First-principles data

compound  symmetry  method  result
Zr3Co2Ge4  C2/m, No. 12  DFT (r2SCAN)  ρλ product along the least favorable axis 60.7 ×10⁻¹⁶ Ω m²
FePt5  P-62m, No. 189  DFT (r2SCAN)  ρλ product along the least favorable axis 11.7 ×10⁻¹⁶ Ω m²; charge-current spin polarization Pj 27 %
La8Mg2Zn  C2/m, No. 12  DFT (r2SCAN)  ρλ product along the least favorable axis 30.3 ×10⁻¹⁶ Ω m²
La6Ge2Sb3Te  C2/m  r²SCAN+rVV10  ρλ product along the least favorable axis 46.4 ×10⁻¹⁶ Ω m²
Ba3AuAs  C2/m, No. 12  r²SCAN+rVV10  ρλ product along the least favorable axis 53.4 ×10⁻¹⁶ Ω m²; charge-current spin polarization Pj 8 %
Sc8GeP3Te4  R-3m  DFT (r2SCAN)  ρλ product along the least favorable axis 50.4 ×10⁻¹⁶ Ω m²
Ti6Ta2Mo  P-3, No. 147  DFT (r2SCAN)  ρλ product along the least favorable axis 25.0 ×10⁻¹⁶ Ω m²
Pt5Si  C2/m  DFT (r2SCAN)  ρλ product along the least favorable axis 14.1 ×10⁻¹⁶ Ω m²
Cu2AuSi  Pmmm, No. 47  DFT (r2SCAN)  ρλ product along the least favorable axis 10.3 ×10⁻¹⁶ Ω m²
La5ZnIn4  P4/mmm, No. 123  DFT (r2SCAN)  ρλ product along the least favorable axis 34.0 ×10⁻¹⁶ Ω m²; charge-current spin polarization Pj 1 %
IrAl3  Cmcm  DFT (r2SCAN)  ρλ product along the least favorable axis 38.1 ×10⁻¹⁶ Ω m²
La2Fe2Si2B  C2/m, No. 12  DFT (r2SCAN)  ρλ product along the least favorable axis 118 ×10⁻¹⁶ Ω m²